Calculated properties

When Rb4BiGa(IO3)10 [C2] is calculated with r²SCANh, the computed minimum direct band gap is 4.47 eV, the computed fundamental gap including spin–orbit effects is 4.18 eV, the crystal density is 4.89 g/cm^3 and the energy relative to competing phases is 18 meV atom⁻¹.
We ran HSE06 on alpha-diarsenic tritelluride and found that its computed minimum direct band gap is 0.88 eV. Measurements on it find a band gap of 1.0 eV (monoclinic, 0 K).
When Ba2BN2Br [R-3m] is calculated with HSE06, the computed minimum direct band gap is 4.06 eV and the computed fundamental gap including spin–orbit effects is 3.33 eV.
We ran HSE06 on TlC4N4H2 [C2/c] and found that its computed minimum direct band gap is 4.03 eV.
When RbAgBi2O4 [C2/m] is calculated with HSE06, the computed minimum direct band gap is 3.03 eV.
We ran HSE06 on RhAsSe [P213] and found that its computed minimum direct band gap is 1.95 eV and its computed fundamental gap including spin–orbit effects is 1.49 eV.
When Cu2CdSnTe4 [I-42m] is calculated with HSE06, the computed minimum direct band gap is 0.74 eV and the crystal density is 5.92 g/cm^3. Experiment gives Cu2CdSnTe4 (I-42m) a density of 6.127 g/cm³ (stannite, 300 K, X-ray).
When SrGa2B2O7 [Cmcm] is calculated with HSE06, the computed minimum direct band gap is 6.07 eV and the computed fundamental gap including spin–orbit effects is 5.99 eV.
We ran HSE06 on Sc2TiO5 [Cmc21] and found that its computed minimum direct band gap is 5.03 eV.
When BiAlTeCl4 [I-4] is calculated with HSE06, the computed minimum direct band gap is 2.88 eV and the computed fundamental gap including spin–orbit effects is 1.40 eV.
When Cu2HgSiTe3S [Cm] is calculated with HSE06, the computed minimum direct band gap is 0.89 eV and the computed fundamental gap including spin–orbit effects is 0.68 eV.
We ran HSE06 on SnSb2Te4 [R-3m] and found that its computed minimum direct band gap is 0.47 eV and its computed fundamental gap including spin–orbit effects is 0.11 eV.